| Formula | Space group | Functional | Result |
|---|---|---|---|
| In₃Pd₄Sn₃ | #6 | r²SCAN | density 9.117 g/cm³; mean distance to the nearest neighbour 2.747 Å; lattice constant a 5.578 Å; lattice constant b 9.185 Å; lattice constant c 8.008 Å; β of the conventional cell 90.25 ° |
| CaS₃Sn₂ | #164 | r²SCAN | onset of strong absorption (10 per μm) 2.054 eV; reflectance at 589 nm 37.88 %; refractive index at 589 nm 4.132; extinction coefficient at 589 nm 0.517; refractive index at 193 nm 1.135; extinction coefficient at 193 nm 1.995 |